First-principles data

MoRu4Co (R3), +1.6% biaxial strain in the (0001) plane
functional: BEEF-vdW
density of states within about 0.2 eV of the Fermi energy: 1.287 states/eV per atom
strain energy: 10.49 meV/atom
⟨σ_∥⟩ (tension positive): 7.794 GPa

Zn3Al intermetallic (Pm-3m)
functional: MS0
average volume per atom: 15 Å³/atom

BaCaMg intermetallic (P4/nmm)
functional: PET-OMAD-S (machine-learned potential)
lowest zone-center optical phonon frequency (negative if imaginary): 38.77 cm^-1

RhAuSn2 intermetallic (P-3m1)
functional: GGA-PBEsol
remark: doubtful
Fermi velocity averaged over the Fermi surface: 8.300 10⁵ m/s

BiRhCl6 (bismuth rhodium chloride) (C2), on the lattice of BiRhBr6
functional: r2SCAN+D3(BJ)
nearest-neighbor distance averaged over all atoms: 2.417 angstrom
average distance from the Cl site to its first coordination shell: 2.368 angstrom

ordered Cd0.25Zn0.75Se (R3m), -1.2% biaxial strain in the (11-20) plane
functional: PET-OMAD-S (machine-learned potential)
strain energy: 2.251 meV/atom
⟨σ_∥⟩ (tension positive): -1.271 GPa

La2IrTe (lanthanum iridium telluride) (R-3m)
functional: GGA-PBEsol
bulk elastic modulus: 71 GPa

LaYO4 (lanthanum yttrium oxide) (P1), +4.5% biaxial strain in the (010) plane
functional: LDA
calculated smallest direct gap: 2.591 eV